DFT results

G0W0@r2SCAN (with r2SCAN's spin-orbit coupling added) predicts that chalcopyrite BeGeAs2 has a calculated excess of the least direct gap over the band gap by G0W0 with spin-orbit coupling of 0.37 eV.
G0W0@r2SCAN (with r2SCAN's spin-orbit coupling added) predicts that zinc-blende InP (F-43m) has a calculated excess of the least direct gap over the band gap by G0W0 with spin-orbit coupling of 0.00 eV.
G0W0@r2SCAN (with r2SCAN's spin-orbit coupling added) predicts that LaSF (P4/nmm) has a calculated excess of the least direct gap over the band gap by G0W0 with spin-orbit coupling of 0.00 eV.
G0W0@r2SCAN (with r2SCAN's spin-orbit coupling added) predicts that cubic Hf3N4 has a calculated excess of the least direct gap over the band gap by G0W0 with spin-orbit coupling of 0.00 eV.